Task: estimate the HSE06 result for a sheet of WReS4 (Pmmn) (1 layer).
Answer: calculated E_g 0.00 eV

Q: What does GW (G0W0 from r²SCAN) give for the (100) surface of In2PAs (Pca21) (10.9 Å film)?
A: The calculated E_g is 1.24 eV.

Q: What does PBEsol give for the (100) surface plane of PdAgO2 (C2/m) (film 17.2 angstroms in thickness)?
A: The calculated E_g is 0.18 eV.

Q: What does HSE12 give for a (10-11) slab of SrO (~15 Å thick, outermost O replaced by Se)?
A: The calculated E_g is 2.00 eV.

Q: What does r2SCAN give for the (100) surface of Fe2PtNi (I-4m2) (5.5 Å film)?
A: The calculated E_g is 0.00 eV.

Task: estimate the HSE06 result for the (10-10) surface plane of LaNi2Ga (P63/mmc) (film 14.4 angstroms in thickness).
Answer: calculated E_g 0.00 eV

Q: What does HSE06 give for the (110) surface plane of MgRuCoGe (F-43m) (film 6.3 angstroms in thickness)?
A: The calculated E_g is 0.00 eV.

Q: What does HSE06 give for the (11-20) surface plane of Ta3Ru4Al (R-3m) (film 4.4 angstroms in thickness)?
A: The calculated E_g is 0.00 eV.

Q: What does HSE06 give for the (100) surface plane of AgCu2Al (Pmmn) (film 6.4 angstroms in thickness)?
A: The calculated E_g is 0.00 eV.

Q: What does GAM give for the (11-20) surface plane of CoPt3Ni3 (R3m) (film 5.3 angstroms in thickness)?
A: The calculated E_g is 0.00 eV.

Q: What does HSE06 give for Ca2GeS4 (Fddd)?
A: The calculated E_g is 3.18 eV.

Q: What does r2SCAN give for the (11-20) surface plane of CaMg5As4 (P-3m1) (film 6.4 angstroms in thickness)?
A: The calculated E_g is 1.08 eV.

Task: estimate the r²SCAN-L result for Li9Mg2CoO3 (P-3m1).
Answer: calculated E_g 0.00 eV

Q: What does HISS give for Ti2MoWGe4Si4 (C222)?
A: The calculated E_g is 0.00 eV.

Q: What does r2SCAN give for TaNbGe (Pnma)?
A: The calculated E_g is 0.00 eV.

Task: estimate the LDA result for SrPdIn4 (Cmcm).
Answer: calculated E_g 0.00 eV

Q: What does r2SCAN give for the (11-20) surface plane of ordered Sr0.25Ca0.75Cu (P3m1) (film 4.2 angstroms in thickness)?
A: The calculated E_g is 0.00 eV.

Q: What does HSE06 give for the (001) surface plane of BaAuGa (P213) (film 10.4 angstroms in thickness)?
A: The calculated E_g is 0.00 eV.

Q: What does r2SCAN give for the (100) surface plane of FeCoPt2 (I4/mmm) (film 7.5 angstroms in thickness)?
A: The calculated E_g is 0.00 eV.

Q: What does HSE06 give for the (100) surface of ZrNi2Si2 (P4/nmm) (3.8 Å film)?
A: The calculated E_g is 0.00 eV.

Q: What does PBEsol+DMFT give for the (101) surface plane of Ti3Pd2 (P4/mmm) (film 5.6 angstroms in thickness)?
A: The calculated E_g is 0.00 eV.

Task: estimate the HSE06 result for the (010) surface of Sc2SiSe (Cmcm) (10.4 Å film).
Answer: calculated E_g 0.00 eV

Q: What does HISS give for the (10-10) surface of Sr2MgS3 (P-3m1) (10.5 Å film)?
A: The calculated E_g is 2.78 eV.

Q: What does BLYP give for CsAlTe2 (C2/c)?
A: The calculated E_g is 2.19 eV.